Calculated properties

## bare θ-TaN(0001), ending in Ta, surface Ta atom (bonded to 3 N, and to O of the adsorbate; level with the adsorbate-free surface's top heavy atom; one of 3 alike) beside reacted iPrOH (split into C3H7O (on Ta) and H (on Ta)), surface coverage 1.12 nm⁻²
r2SCAN ΔSCF on r2SCAN+rVV10 geometries results
remark: its lab check passed, but had no case like this; the surface is metastable, as it has a lower form; other products may be lower
binding energy offset of the tantalum 4f7/2 photoemission peak from the substrate's own peak: -0.63 eV
initial-state component of the Ta 4f7/2 binding energy shift with respect to the substrate line: -0.18 eV
final-state (screening) contribution to the Ta 4f7/2 binding energy shift from the substrate line: -0.45 eV